First-principles data

Within transition-state theory on HSE06-D3(BJ)//r²SCAN+rVV10, the reaction Ru(acac)3 → Ru(acac)2* + acac* (Ru(acac)3 = tris(acetylacetonato)ruthenium) on amorphous HfO2 with 6.7 OH/nm² (2.39 nm² supercell, gas pressure 10 Pa) (remark: r2SCAN+rVV10 missed its lab check on sticking probabilities; a higher saddle may lie on the way; a lower path may exist; one patch of a glass that a learned potential made; the product can fall back, so it assumes a further step that takes 1 s; the saddle covers only part of the step; with estimated vibrations) is found to have a log10(net TOF / s⁻¹) at 150 °C, without competing reactions of -10.5, a log10(net TOF / s⁻¹) at 250 °C, without competing reactions of -8.2, a log10(net TOF / s⁻¹) at 350 °C, without competing reactions of -9.4 and a log10(net TOF / s⁻¹) at 450 °C, without competing reactions of -10.5.